PBE+D3(BJ) gives SnHfS4 in P2/m an average volume per atom of 22 Å3/atom. MACE-MPA-0 (machine-learned potential) gives CuLaSrO4 in Cmmm an average volume per atom of 14 Å3/atom. MACE-MPA-0 (machine-learned potential) gives NiCo2Si6 in P-3m1 (at 2 GPa) an average volume per atom of 13 Å3/atom. GGA-PBEsol gives double perovskite BiNaCs2Br6 an average volume per atom of 37 Å3/atom. GGA-PBEsol gives ordered Hf0.25Zr0.75S2 in I-42m (at 1.5 GPa) an average volume per atom of 20 Å3/atom. MACE-MPA-0+D3(BJ) (machine-learned potential) gives AlGa2As3 in I-4m2 an average volume per atom of 23 Å3/atom. GGA-PBE gives ordered Sn1.5Ge2.5C in Imm2 (+3% biaxial strain in the (001) plane) an average volume per atom of 23 Å3/atom. GGA-PBE gives Ta3SbS10 in Pm an average volume per atom of 28 Å3/atom.